Computed values

Within HSE, Ir₂Mo(001) surface in I4₁/amd (5.8 Å thin film) is found to have a work function Φ of 5.01 eV. AlMn₂W(110) surface in Fm3̄m (8.3 Å thin film) was studied in GGA-PBEsol, where its work function Φ equals 4.90 eV. Within GGA-PBEsol, MoHfN₂(100) surface in Pnma (13.6 Å thin film) is found to have a work function Φ of 4.41 eV. The point defect I_Te in a sheet of Ga₂S₂Te (1 out of 12) was studied in rev-vdW-DF2, where its work function Φ equals 5.38 eV.